Computed values

Mo-W-Co-Ir compound Mo4W2CoIr in No. 6 by PBE => density 13.69 g/cm³, mean distance to the nearest neighbour 2.525 Å, lattice constant a 4.967 Å, lattice constant b 4.929 Å, lattice constant c 4.967 Å, β of the conventional cell 90.02 °
BiSbSnTe4, two-dimensional structure by PBE+D3(BJ) (remark: doubtful) => electron affinity 4.25 eV
calcium fluoride (CaF2) in No. 225, S-on-F substitution, 1 in 32 by r2SCAN => theoretical widest gap near the Fermi level 5.253 eV, theoretical gap between filled and empty levels 0.000 eV [observed: undoped CaF2 (fluorite, Fm-3m): band gap 12.0 eV]
MoSe2Te4W2, two-dimensional structure by PET-MAD-S 1.6+D3(BJ) (machine-learned potential) => formation energy -0.22 eV per atom
In5P4Sb (11-20) surface in No. 160, 6.4 Å film by PET-OMat-S+D3(BJ) (machine-learned potential) => surface energy 0.71 J/m²
S5Se3Sn4 in No. 156, Al-on-Sn substitution (site 2 of 4), 1 in 12 by PBE+D3(BJ) => substitution energy -0.46 eV
gallium aluminum phosphide (Ga4AlP5) in No. 44, (0 1 0) face, 9.7 Å film by SCAN => theoretical smallest direct gap 1.790 eV
hcp Hf in P63/mmc, neutral B interstitial, 36-atom cell, from the pure elements by PBE => formation energy -0.55 eV
theta-Al2Cu in I4/mcm, (101) surface, 5.6 Å film by LDA => work function 4.61 eV
Li9N2P in No. 166 by r²SCAN+D3(BJ) => formation energy -0.48 eV per atom
hexagonal graphite (C), two-dimensional structure, 3 layers by rev-vdW-DF2 (remark: doubtful) => cleavage energy 0.37 J/m²
HgSe3TeZn3 in No. 8 by r2SCAN => formation energy -0.60 eV per atom
Al2In2GaP5 in Pm by PBE => mean distance from In to its 4 nearest neighbours 2.548 Å, mean distance from Al to its 4 nearest neighbours 2.396 Å
Th-Sc compound Th3Sc in No. 221 by PET-MAD-S 1.6 (machine-learned potential) => bulk modulus 61 GPa
GeSb4Se4SnTe4 in No. 8 by r2SCAN (remark: doubtful: it includes the strain energy of another functional's geometry) => energy of mixing from GeSb2Se2Te2 and SnSb2Se2Te2 in the R3m structure -0.075 meV/atom
GeSi2 in No. 44 by PBE => lattice constant a 3.937 Å, lattice constant b 11.80 Å, lattice constant c 5.562 Å, density 3.310 g/cm³, mean distance to the nearest neighbour 2.389 Å, shortest distance between two atoms other than H 2.369 Å